DFT results

When an O atom (neighbours Ga at 1.79 Å (which has 4 O), Ga at 1.82 Å (4 O), In at 2.55 Å (4 O); 2.3 Å from the defect) at an O vacancy (charge 0; the missing O was bonded to 2 In and 1 Ga; nearest metals In at 1.0 Å, In at 2.2 Å, Ga at 2.9 Å, Ga at 3.4 Å and Zn at 3.7 Å) in amorphous InGaZnO4 (cooled at 270 K/ps) is calculated with r²SCAN with a full core hole (remark: such values missed their lab check; a learned potential made the glass; the structure isn't a minimum in HSE06), the O K-edge NEXAFS onset shift referenced to the same atom without the defect is -0.98 eV and the E_centroid(with defect) − E_centroid(without defect) for the same atom's O K-edge absorption is -0.15 eV.